Computed values

monoclinic gallium(III) oxide, vacancy on O's site, threefold (two tetrahedral Ga neighbors) O site, neutral, 1e20 defects/cm³, axes b < c < a | HSE06 (partly with r2SCAN force constants) + T-matrix and Boltzmann transport (remark: the same calculation in r2SCAN missed its lab check; a lower structure may have been missed; this charge state may not be the stable one) | lattice thermal conductivity along the a axis at room temperature 11.1 W/m·K | b-axis lattice thermal conductivity κ_lat at room temperature 18.1 W/m·K | lattice thermal conductivity perpendicular to the ab plane at room temperature 15.1 W/m·K
bixbyite-phase In2O3(111) after hydroxylation, with 3.4 OH/nm² in bridging positions, C atom (in C3H9Si; bonded to 3 H and Si; one of 3 alike) of the adsorbed product of the step O-H* + SiMe3(NMe2) → O-SiMe3* + HNMe2, coverage 0.56 per nm² | r2SCAN ΔSCF on r2SCAN+rVV10 geometries (remark: not checked against measurements; the product may have lower forms) | binding-energy offset of the C 1s XPS peak from that of C bonded to 3 H and one Si in gas-phase N-(trimethylsilyl)dimethylamine -1.20 eV | C 1s XPS binding energy shift due to initial-state effects, relative to C attached to 3 H and Si in N-(trimethylsilyl)dimethylamine (TMSDMA) vapor -0.05 eV | final-state contribution to the C 1s core-level shift relative to C bonded to 3 H and Si in gas-phase SiMe3(NMe2) -1.15 eV
a free-standing (100) film of 5 cation layers cut from antipolar orthorhombic (Pbca) Hf0.5Zr0.5O2, indexed on a 10.0 × 5.2 × 5.1 Å cell, Hf and Zr in alternate planes, bare | one-shot HSE06 on r2SCAN+rVV10 orbitals and geometries (remark: not checked against measurements; the k-mesh can miss a band edge) | surface ionization potential on the side where the vacuum level lies higher 8.22 eV | ionization potential (IP) at the face with the lower vacuum level 7.93 eV | higher-vacuum-level-side electron affinity 3.08 eV | E_EA on the low-vacuum-level side of the slab 2.80 eV | computed bandgap (counting any surface states) 5.1 eV
Σ9 (111)/(-1-15)[1-10] asymmetric tilt grain boundary in rock-salt ZrN | DFT (PBEsol) (remark: not checked against measurements) | σ_GB (grain boundary energy) 2.518 J/m2